{"formula": "low quartz (SiO2)", "case": "Al_Si–C_Si pair, charge +1, spin 1, about C1 symmetry, nucleus: O with 1 Si at 1.68 Å and 1 Al at 1.81 Å, 4.07 Å from the atom with the most spin", "xc": "hybrid DFT (HSE06)", "¹⁷O Fermi contact term [MHz]": -22.1, "¹⁷O anisotropic HFCC A_aniso (A∥ = A_iso + 2A_aniso) [MHz]": -54.8, "eQV_zz/h at the ¹⁷O nucleus [MHz]": -11.5, "quadrupolar asymmetry parameter ηQ": 0.68, "∫(ρ↑ − ρ↓) dV over the atom's Voronoi cell [electrons]": 0.711, "s-orbital spin population in the atom's PAW sphere [electrons]": 0.011}
{"formula": "individual Kr atom on an unsupported graphene layer without defects", "case": "permeation TS", "xc": "r²SCAN+rVV10", "remark": "bonds of the sheet break open", "distance along the surface normal from the sheet mid-plane [angstrom]": 0.46, "Kr Bader charge [e]": 0.38, "shortest distance between the guest Kr and the C atoms of the sheet [angstrom]": 1.90, "mean outward in-plane relaxation of the nearest atoms around the opening, away from the guest [angstrom]": 0.19, "maximum atomic displacement Δr_max within the membrane [angstrom]": 2.74, "sheet distortion energy ΔE_dist [eV]": 15.39}
{"formula": "gas-phase EI fragmentation pathway CFClI2 + e⁻ → CFI2 + Cl⁺ + 2e⁻", "xc": "B2GP-PLYP-D3(BJ)//ωB97X-D3(BJ)", "remark": "this method's mean absolute error is over its lab check's limit", "thermochemical threshold at 0 K [eV]": 15.93}
{"formula": "conversion of surface-bound cyclo[C(C)CHCHCHCH] to cyclo[C(C)CCHCHCH] by O adatoms, with OH* as co-product, on Ir(211)", "xc": "rev-vdW-DF2", "remark": "this method missed its lab check; the barrier may be too low, as DFT didn't follow the whole path", "activation energy relative to the separately adsorbed reactants [eV]": 1.63}
{"formula": "ZrClBr + Br⁻ channel of DEA to gaseous ZrClBr2", "xc": "r²SCAN-D4//ωB97X-D3(BJ)", "remark": "not checked against measurements", "thermochemical threshold at 0 K [eV]": 1.31}
{"formula": "amorphous phase of Al2O3", "case": "one Kr atom, deepest energy well in a single cell, centered 2.48 Å from the closest atom of the undisturbed matrix, with a closest contact of 2.71 Å between Kr and O", "xc": "r²SCAN+rVV10", "remark": "not checked against measurements; a learned potential made the glass", "solution energy E_sol (gas-phase reference, negative = bound) [eV]": 1.19, "zero-point energy (ZPE) contribution to the energy of solution [eV]": 0.02}
{"formula": "interstitial Sn atom in sp²-bonded a-BN", "case": "charge state q = +1, lowest-energy site per supercell, averaged over supercells", "xc": "DFT (r2SCAN)", "remark": "the glass is a bond-switching model; charge or spin leaves the guest in some cells", "Bader charge on the Sn atom [e]": 1.03, "total magnetic moment [μ_B]": 1}
{"formula": "the gas-phase ion-pair formation e⁻ + CoOI2 → CoI2⁺ + O⁻ + e⁻", "xc": "CCSD(T)//ωB97X-D3(BJ)", "remark": "not checked against measurements; a ground state's spin is unsure", "thermochemical threshold at 0 K [eV]": 10.00}
{"formula": "orthorhombic K2SrIn7", "sg": "Cmcm, No. 63", "case": "r2SCAN-relaxed structure, a < b < c", "xc": "r²SCAN with spin–orbit coupling", "Sharvin conductance per unit area through the (111) plane [×10¹⁵ S/m²]": 0.184}
{"formula": "amorphous TiO2 surface with an OH density of 4.1 nm⁻²", "case": "reaction BuSH → SBu* + H* (by S-H scission; BuSH = butanethiol), slab cell with a surface area of 1.46 nm²", "xc": "rev-vdW-DF2//r²SCAN+rVV10", "remark": "r2SCAN+rVV10 missed its lab check on barriers; one patch of a glass that a learned potential made", "transition-state energy relative to the adsorbed state [eV]": 0.34, "energy of the transition state with respect to the separated reactants [eV]": -0.64}
{"formula": "zinc-blende AlAs", "case": "Si_As", "xc": "DD-RSH-CAM", "remark": "this method missed its lab check", "acceptor ionization energy (0/−) [eV]": 0.79, "(0/−) charge transition level below the CBM [eV]": 1.44}
{"formula": "In-Ga-Zn oxide (amorphous, 1:2:1 metal atomic ratio)", "case": "O atom (neighbours Ga at 1.85 Å (which has 4 O), Ga at 1.85 Å (4 O), Ga at 2.04 Å (6 O); 2.68 Å from the defect) at an O vacancy (charge +2; the missing O was bonded to 2 In and 1 Ga; nearest metals In at 2.4 Å, Ga at 2.6 Å, Ga at 2.8 Å, In at 3.0 Å and Ga at 3.2 Å), broadening of 1 eV, energy axis shifted so the ZnO peak matches experiment", "xc": "LAK with a full core hole on r²SCAN geometries", "remark": "not checked against measurements; a learned potential made the glass", "X-ray absorption cross-section σ at O K-edge peak 1 of 3 [Mb]": 1.36, "σ_abs at O K-edge peak 2 of 3 [Mb]": 0.57, "peak absorption cross section σ_peak at the oxygen K edge (3rd peak out of 3) [Mb]": 0.56}